- Zr3NbPd2, (110) film, about 10 Å thick ({110} on the underlying cubic axes), with Pt for the outermost Pd: r²SCAN work function 3.91 eV
- SrCu, (11-20) surface slab, thickness ~8 Å, Au replacing the outermost Cu atoms: HSE06 (remark: doubtful: this k-mesh is coarse for a metal) work function 2.86 eV
- tetragonal CaMg4Au2(0 0 1) surface (space group P42/mnm, tetragonal), 8.9 Å thick film: vdW-DF-cx work function 3.07 eV
- orthorhombic NiAu2CuSn2(0 0 1) surface (space group Immm, orthorhombic), 12.7 Å thick film: r²SCAN work function 4.63 eV
- Pt4Au (space group I4/m), (110) surface, 13.3 Å film: r²SCAN+SOC work function 5.29 eV
- orthorhombic ScRhGe(0 1 0) surface (space group Pnma, orthorhombic), 8.2 Å thick film: EV93 work function 3.55 eV
- hexagonal Ta2Ni3Al(10-10) surface (space group P63/mmc, hexagonal), 12.6 Å thick film: r²SCAN work function 4.35 eV
- NbAu4 (space group I4/m), (100) surface, 9.6 Å film: r²SCAN+D3(BJ)+SOC work function 5.05 eV
- CeC2 (cerium dicarbide), (110) surface slab, thickness ≈ 10 Å: PBEsol work function 2.67 eV
- tetragonal SrRh2SiAs(1 0 0) surface (space group I4mm, tetragonal), 6.2 Å thick film: r²SCAN work function 3.87 eV
- cubic YScIrZn(1 1 0) surface (space group F-43m, cubic), 9.5 Å thick film: optB88-vdW work function 2.86 eV
- monoclinic Ti2Sn3SSe9 (space group Cm, monoclinic), 2D slab, 1 layer thick: rVV10 (remark: doubtful) work function 5.88 eV